We ran LDA on Hf2Sn2Se3S5 [Cm] (remark: doubtful: it includes the strain energy of another functional's geometry) and found that its ΔH_mix relative to Sn4Se3S5 (Cm) and Hf4Se3S5 (Cm) is 52.58 meV atom⁻¹.

When HfSn3Se3S5 [Cm, monoclinic] is calculated with LDA (remark: doubtful: it includes the strain energy of another functional's geometry), the ΔH_mix relative to Sn4Se3S5 (Cm) and Hf4Se3S5 (Cm) is 40.78 meV atom⁻¹.